Relaxed structures from a DFT study of the reaction N-AlMe2* + NH2 → N-AlMe(CH2)* + NH3 (hydrogen abstraction by a radical; following N-H* + AlMe3 → N-AlMe2* + CH4; the grafted Al is bonded to one N and one NH2 of the surface) on AlN(10-10), with one NH2 on each top Al and one H on each top N

They can include metastable forms, forms that only their symmetry keeps from distorting, and reference structures, such as a clean host or a free molecule. Many lattices were held, and may come from another functional. Learned potentials proposed many of the starting structures, and made any amorphous part.

A slab (49 Al, 2 C, 43 H and 61 N atoms, net moment 1 μB), relaxed in r2SCAN+rVV10 with the first 72 atoms held:
155
Lattice="10.556 0 0 -4.6852 8.7729 0 0 0 30" pbc="T T F"
H 1.182 0.505 6
H 3.92 1.971 6
H 6.657 3.428 6
H -1.161 4.895 6
H 1.577 6.352 6
H 4.315 7.818 6
H 2.739 0.37 6.476
H 5.476 1.83 6.475
H 8.215 3.294 6.476
H 0.396 4.754 6.476
H 3.135 6.218 6.476
H 5.872 7.679 6.476
N 1.778 0.233 6.77
N 4.515 1.695 6.77
N 7.253 3.156 6.77
N -0.566 4.62 6.77
N 2.173 6.081 6.771
N 4.91 7.544 6.77
H 8.093 1.277 7.665
H 0.274 2.738 7.665
H 3.012 4.201 7.665
H 5.75 5.662 7.665
H -2.068 7.125 7.665
H 0.67 8.586 7.665
Al 1.391 0.721 8.49
Al 4.128 2.183 8.49
Al 6.866 3.645 8.49
Al -0.952 5.107 8.49
Al 1.786 6.569 8.49
Al 4.524 8.031 8.49
N 8.298 0.921 8.608
N 0.48 2.384 8.607
N 3.218 3.846 8.607
N 5.956 5.308 8.607
N -1.863 6.77 8.607
N 0.875 8.232 8.607
N 3.023 0.95 9.423
N 5.761 2.412 9.423
N -2.057 3.875 9.423
N 0.681 5.337 9.423
N 3.418 6.799 9.423
N -4.4 8.261 9.423
Al 6.633 0.752 9.457
Al 9.371 2.214 9.457
Al 1.553 3.676 9.457
Al 4.29 5.138 9.457
Al 7.028 6.6 9.457
Al -0.79 8.062 9.457
Al 0.003 0.001 11.213
N 6.924 0.212 11.232
Al 2.741 1.463 11.213
N -0.894 1.674 11.232
Al 5.479 2.925 11.213
N 1.844 3.136 11.232
Al -2.339 4.387 11.213
N 4.581 4.598 11.232
Al 0.398 5.849 11.213
N -3.237 6.06 11.232
Al 3.136 7.311 11.213
N -0.499 7.522 11.232
Al 5.278 0.001 12.131
N 1.648 0.214 12.116
Al 8.016 1.463 12.131
N 4.386 1.676 12.116
Al 0.198 2.925 12.131
N 7.124 3.138 12.116
Al 2.936 4.387 12.131
N -0.694 4.6 12.116
Al 5.673 5.849 12.131
N 2.043 6.062 12.116
Al -2.145 7.311 12.131
N 4.781 7.524 12.116
Al 1.368 0.733 13.903
N 8.294 0.942 13.917
Al 4.107 2.194 13.901
N 0.477 2.408 13.921
Al 6.846 3.657 13.902
N 3.214 3.869 13.918
Al -0.965 5.122 13.909
N 5.948 5.33 13.918
Al 1.765 6.58 13.911
N -1.866 6.791 13.913
Al 4.497 8.039 13.91
N 0.874 8.254 13.917
Al 6.654 0.726 14.817
N 3.017 0.942 14.796
Al -1.171 2.192 14.815
N 5.756 2.401 14.794
Al 1.568 3.662 14.819
N -2.059 3.867 14.793
Al 4.301 5.123 14.819
N 0.678 5.334 14.822
Al -3.512 6.582 14.812
N 3.404 6.794 14.823
Al -0.774 8.037 14.809
N 6.145 8.253 14.797
Al 10.544 0.019 16.573
N 6.932 0.206 16.613
Al 2.721 1.49 16.568
N 9.649 1.668 16.606
Al 5.458 2.956 16.56
N 1.843 3.152 16.609
Al -2.352 4.417 16.559
N 4.574 4.609 16.605
Al 0.429 5.869 16.621
N -3.226 6.068 16.593
Al 3.099 7.296 16.621
N -0.487 7.514 16.59
N 1.659 0.192 17.4
N 4.398 1.651 17.403
N 7.123 3.139 17.391
N -0.687 4.571 17.42
N 4.791 7.502 17.424
Al 8.004 1.475 17.53
Al 0.21 2.886 17.521
Al 2.938 4.395 17.541
Al 5.701 5.822 17.529
Al -2.129 7.305 17.523
Al 0.591 8.76 17.476
N 2.037 6.067 17.581
H 1.464 0.581 18.339
H 4.178 2.006 18.343
H 6.897 3.525 18.324
H -0.846 4.841 18.393
H 4.657 7.766 18.403
N 0.5 2.277 19.219
N 3.346 3.78 19.235
N 6.088 5.276 19.232
N 8.04 1.231 19.338
N -1.941 6.965 19.291
N 0.915 8.287 19.265
Al 1.813 6.57 19.446
H 4.311 3.963 19.505
H 6.956 5.729 19.539
H 6.255 0.228 19.618
H -0.319 1.953 19.722
H -1.293 6.336 19.742
H 0.056 8.338 19.815
H 8.445 0.484 19.885
H 7.948 2.045 19.935
H 1.081 2.8 19.858
H -2.072 7.756 19.917
H 2.777 4.084 20.016
H 5.418 5.449 19.971
H 3.075 1.917 20.25
H 4.348 7.363 20.242
H -0.095 4.755 20.26
C 0.68 5.43 20.636
C 3.399 6.947 20.599
N 2.902 0.995 20.688
H 3.675 6.032 21.14
H 1.315 4.803 21.278
H 0.182 6.116 21.338
H 3.036 7.637 21.376
H 2.323 1.214 21.506
